Computed values

CdHg2O6Zn3 (space group #8) was studied in DFT-HSE06, where its calculated bandgap energy equals 1.81 eV.

Within r2SCAN+rVV10, the (100) face of NbSi2Ta2 (space group #127) (film 13.4 angstroms in thickness) is found to have a calculated bandgap energy of 0.00 eV.

Co4MnPt4 (space group #139) was studied in DFT-PBEsol, where its volume equals 12.9 Å3/atom.

The point defect Ca_In in Ni3Sn-type InTi3 (on 1 of 6 sublattice sites) was studied in DFT-PBEsol, where its density of states within about 0.4 eV of the Fermi energy equals 1.284 states/eV per atom.